Simulation summary

When the Sr2ZrO4 (010) surface in No. 55 (slab thickness = 5.1 Å) is calculated with r2SCAN+rVV10, the valence band maximum below the vacuum level is 4.26 eV.